Simulation summary

Within r2SCAN+rVV10, nitrogen replacing carbon (N_C) in GeSiCSn in P3m1 (25% N-doped) is found to have a N(E) within ~0.4 eV of EF of 0.143 states/eV per atom.
HfTaSe2Te2 in Pm was studied in PBE+D3(BJ), where its N(E) within ~0.4 eV of EF equals 0.447 states/eV per atom.
Within GGA-PBE, I substituting for Te (site 3 of 5) in Hf3Zr2S5Te5 in P3m1 (20% I) is found to have a N(E) within ~0.4 eV of EF of 0.343 states/eV per atom.
Vanadium replacing ruthenium in Sr2RuSnO6 in I4/m (1/4 substitution) was studied in GGA-PBEsol, where its N(E) within ~0.4 eV of EF equals 0.364 states/eV per atom, its spin polarization near the Fermi level equals -79.87 %, its M_tot per cell equals 5.001 Bohr magnetons and its largest atomic spin magnetic moment equals 0.980 Bohr magnetons.